Task: estimate the LDA result for MoSeTe [P6̄m2, no. 187] (7% unlike-species pairs, P6̄m2 ordering) (remark: doubtful: the gap is so narrow that the bands may be inverted).
Answer: CBM effective mass 0.64 m0

Q: What does PBE+D3 give for LiSbS2 [R-3m]?
A: The CBM effective mass is 0.28 m0.

Measurements on BaTiO3 (P4mm) find an electron mass of 6.5 m_e (n-type).
Q: What does GLLB-SC give for rhombohedral BaTiO₃ [R3m, no. 160] (-3% isotropic strain within the (0001) plane)?
A: The CBM effective mass is 0.86 m0.

When unstrained BP (zincblende, F-43m) is measured, the electron mass is 0.67 m_e (300 K).
Q: What does r2SCAN give for BP [P-6m2] (+1% biaxial strain in the (0001) plane)?
A: The CBM effective mass is 0.34 m0.